DFT results

Ag2Cu2TeO6 (space group C2/m), (010) face, 13.2 Å thick film by DFT-r2SCAN (remark: not the ground state) → mean distance to the nearest neighbour 2.016 Å, distance between the film's outermost nuclei 11.33 Å, shortest distance between two atoms 1.926 Å
LaCoN3 (space group C2/m), (010) face, 4.0 Å thick film by DFT-PBEsol → ionization potential 3.10 eV
B1 americium monophosphide, (110) face, 10.0 Å thick film by DFT-r2SCAN → magnetic moment 3.00 μB/atom
H4NCl phase III by vdW-DF3-opt2 → longitudinal speed of sound in a polycrystal 5.520 km/s, transverse speed of sound in a polycrystal 3.107 km/s, elastic Debye temperature 492.0 K [experiment: H4NCl (solid, Pm-3m): Debye temperature 278 K (from elastic constants, counted per ion, not per atom)]